DFT results

With OFR2, we obtain for VB2F8 (C2/m) a maximum site-projected spin moment of 2.696 Bohr magnetons.

With BEEF-vdW, we obtain for MgPd4Zn2Ga (Cmmm) (remark: doubtful: it includes the strain energy of another functional's geometry) a total energy with respect to the P4/mmm-ordered phase of -0.574 meV/atom.

Calculations on Ga3AlN2As2 (P3m1) with TASK yield a calculated electronic band gap of 0.0 eV.

Calculations on C6H12N2PdS4 (P-1) (at a pressure of 4.5 GPa) with r²SCAN+D3(BJ) (remark: doubtful) yield a CBM effective mass of 2.44 mₑ.